Computed values

Crystal  Space group  System  Method  Remark  Result
amorphous SiO2 with 4.1 OH per nm²  -  band of the Si-O stretch of OH bonded to Si (the lower in wavenumber of 2 such; one mode per cell) at the reacting site after the step O-H* + O-Hf(OH)3* → (O)2Hf(OH)2* + H2O (earlier: HfCl4 binds at O-H and loses Cl as HCl, then H2O replaces the grafted group's Cl with OH, releasing HCl (three times)), 1.5 nm² cell  PBEsol  not checked against measurements; one small patch, and a learned potential made the glass; the product may have lower forms  per-cell infrared absorption intensity for light polarized normal to the surface 22 km/mol
dimerized silicon (100)-(2×1) whose dimers each carry one hydrogen atom and one NH<sub>2</sub> group, the latter always on the same side of the row  -  reaction N-H* + Sn(NMe2)4 → N-Sn(NMe2)3* + HNMe2 (first ligand exchange), periodic cell with a 1.18 nm² cross section  r²SCAN+rVV10  its k-points omit Γ, so the gap may be too wide  vacuum-aligned lowest empty level of the slab after reaction and purge of any gaseous product -2.51 eV
gaseous Co(MeCp)(chd)  -  name: (1,3-cyclohexadiene)(methylcyclopentadienyl)cobalt  B2GP-PLYP-D3(BJ)//ωB97X-D3(BJ)  not checked against measurements; the double hybrid and the other functionals disagree; spin-contaminated  vertical IP 7.95 eV; IP_ad 6.92 eV; EA_ad -1.08 eV; vertical detachment energy of the anion -0.39 eV
Ni at the fcc Rh Σ9 (114)[1-10] symmetric tilt GB  -  solute concentration at the boundary of 1 atom/1.23 nm²  r2SCAN  only its sign was checked against measurements; the host has moments that may be an artifact; the fracture surfaces are metastable  Rice-Wang strengthening energy per solute atom (positive = strengthening, negative = embrittling), solute in its most stable site on either fracture surface -0.13 eV; change in work of separation per unit area (solute at its most stable site on either fracture surface) -0.02 J m⁻²
Ta at the Σ17 (410)[001] symmetric tilt grain boundary in fcc Cu  -  one solute atom per 0.79 nm²  RPBE  only its sign in r2SCAN was checked against measurements  change in ideal work of separation per segregant atom, Rice-Wang thermodynamic model, segregant remaining at its as-fractured site (negative if embrittling) 1.56 eV
hydroxylated α-Al<sub>2</sub>O<sub>3</sub>(0001), with 15.3 bridging OH per nm²  -  reaction O-H* + In(acac)3 → O-In(acac)2* + Hacac (first ligand exchange), periodic cell with a 1.37 nm² cross section  RPBE//r²SCAN+rVV10  r2SCAN+rVV10 missed its lab check on barriers; a higher saddle may lie on the way  overall ΔE‡ including the desorption step (greatest rise from any state to any that follows it) 2.67 eV
monoclinic HfO<sub>2</sub>  -  zirconium substituting for hafnium adjacent to titanium substituting for hafnium, charge +1, spin 1/2, about C1 symmetry, nucleus: O with 1 Ti at 1.88 Å and 2 Hf at 2.16 to 2.21 Å, 2.59 Å from the atom with the most spin  HSE06  -  ¹⁷O hyperfine coupling (A<sub>xx</sub> + A<sub>yy</sub> + A<sub>zz</sub>)/3 -15.0 MHz; anisotropic part b of the ¹⁷O hyperfine interaction (A∥ = a<sub>iso</sub> + 2b) -15.0 MHz; C<sub>Q</sub>(¹⁷O) -2.06 MHz; electric field gradient asymmetry parameter 0.81; net spin within the atom's Voronoi cell 0.089 electrons; local s-channel spin population (PAW-sphere projection) 0.003 electrons
monoclinic ZrO<sub>2</sub>  P2<sub>1</sub>/c  silver substituting for zirconium, charge -2, spin 1/2, about C1 symmetry, nucleus: Zr with 7 O at 1.99 to 2.28 Å, 3.71 Å from the atom with the most spin  HSE06  -  net spin within the atom's Voronoi cell 0.004 electrons; local s-channel spin population (PAW-sphere projection) 0.001 electrons; N<sub>p</sub>↑ − N<sub>p</sub>↓ in the atom's PAW sphere 0.001 electrons; integrated d spin density inside the atomic PAW sphere 0.003 electrons
bare β-Ga2O3(010)  -  intact adsorbed iPrOH, coverage 0.73 per nm²  r²SCAN on r²SCAN+rVV10 geometries  the surface is metastable, as it has a lower form  adsorbate-induced VL shift vs. the surface before adsorption -0.72 eV
Ni<sub>3</sub>Al  Pm-3m  migration of the helium interstitial, in a 1 bar helium atmosphere, treated as a dilute solid solution with no compound phases  RPBE + harmonic transition-state theory on rescaled r²SCAN geometries and vibrations  not checked against measurements; run without spin, though r2SCAN would give the crystal moments  common logarithm of the permeability coefficient in atoms per metre per second at 100 °C -48.9; common logarithm of the permeability coefficient in atoms per metre per second at 400 °C -19.4; common logarithm of the permeability coefficient in atoms per metre per second at 800 °C -5.7
Hf(NH<sub>3</sub>)F* fragmentation step giving HfF* + NH<sub>3</sub>* on a HfN(100) slab with an Hf/N mixed termination  -  -  harmonic transition-state theory on rev-vdW-DF2  this method missed its lab check on barriers  log10 of the forward rate coefficient in s⁻¹ at 200 °C 3.9; log10 of the forward rate coefficient in s⁻¹ at 300 °C 5.5; log10 of the forward rate coefficient in s⁻¹ at 400 °C 6.6; log₁₀(k_−1/s⁻¹), reverse step, per site with θ = 1 for each reacting adsorbate, T = 300 °C 5.8
amorphous indium-gallium oxide (1:5 In:Ga)  -  O atom (bonded to 4 Ga; 3.86 Å from the defect) at interstitial H (charge -1; as a hydroxyl; nearest metals Ga at 2.2 Å, In at 2.6 Å, Ga at 2.8 Å, Ga at 2.8 Å and Ga at 3.1 Å)  HSE06 on r²SCAN geometries  such values missed their lab check; a learned potential made the glass; metals trap two of the electrons, and in HSE06 such forms are almost never as stable as charge +1; includes a lasting rearrangement of the glass  NQCC C_Q for ¹⁷O -2.55 MHz
SiC  P6<sub>3</sub>mc  Ge on Si's site at the Si core of the basal 30° Shockley partial, 4H polytype, Burgers vector 1/3⟨1-100⟩, line along ⟨11-20⟩, glide plane (0001), core structure: glide set, with its core atoms paired along the line, one defect per 12.3 Å of line  HSE06 on r²SCAN geometries  not checked against measurements  most stable charge state at the dislocation core with the Fermi level at mid-gap 0.00 e; thermodynamically stable defect charge state in bulk, midgap Fermi level 0.00 e
TiO<sub>2</sub> in the amorphous state  -  one triplet O2 molecule, TS structure, migration bottleneck in one model cell, d(center–nearest atom) = 1.75 Å in the pristine glass, shortest contact r(O···O) = 2.00 Å  r²SCAN+rVV10  a learned potential made the glass; bonds of the glass change; the search can miss sites where the gas takes an electron or reacts; what the saddle joins is unconfirmed; the gas is partly an ion, which semilocal DFT favours; some of the gas's spin passes to the glass; a lower path may be missing; the top is approximate, as no saddle converged  highest harmonic vibrational wavenumber of the guest in the rigid glass 1320 cm-1; 2nd highest harmonic vibrational wavenumber of the guest in the rigid glass 490 cm-1; 3rd highest harmonic frequency of the guest (host atoms fixed) 360 cm-1; 4th highest harmonic frequency from the guest-only partial Hessian 270 cm-1; 5th highest harmonic frequency from the guest-only partial Hessian 220 cm-1
interstitial O near the a-HfO<sub>2</sub>/a-Al<sub>2</sub>O<sub>3</sub> interface  -  depth of 5.1 Å in amorphous Al<sub>2</sub>O<sub>3</sub> from interface 2, 2 O neighbor(s) in charge state +2, 3 Al neighbor(s) in charge state -2  HSE06  one site in one model; a metastable level; its depth differs with its charge; this method missed its lab check; includes rebonding  mass-weighted distortion ΔQ (+2/+1) 10.4 amu^½ Å
NiSi  Pnma  interstitial I, another low site, I takes a site of Si and pushes that atom out, I next to 5 Ni and 4 Si, one Si atom moved from its own site to a site of Ni, host Ni displaced off the lattice sites, 0.26 Å from the nearest ideal Si site  r2SCAN  -  minimum I-Ni distance 2.42 Å; minimum I-Si distance 2.72 Å